Calculated properties

formula, case, method, remark, result
bond scission of adsorbed COOH that gives CO2* and H* on rhodium (100), -, harmonic transition-state theory on RPBE//rev-vdW-DF2, -, "log10 of the rate constant of the forward reaction in s⁻¹ at 200 °C 5.9; log10 of the rate constant of the forward reaction in s⁻¹ at 300 °C 7.3; log10 of the rate constant of the forward reaction in s⁻¹ at 400 °C 8.3; 300 °C reverse rate constant per site at unit coverages, log10(k/s⁻¹) 7.4"
reaction N2H4* → 2 NH2* on Ir(111) precovered with 1.9 hfac per nm², "1.61 nm² cell, hfac: hexafluoroacetylacetonate", harmonic transition-state theory on rev-vdW-DF2, "this method missed its lab check on clean surfaces' barriers; the barrier may be too low, as DFT didn't follow the whole path", log10 of the rate constant of the forward reaction in s⁻¹ at 200 °C 8.9; log10 of the rate constant of the forward reaction in s⁻¹ at 300 °C 9.8; log10 of the rate constant of the forward reaction in s⁻¹ at 400 °C 10.3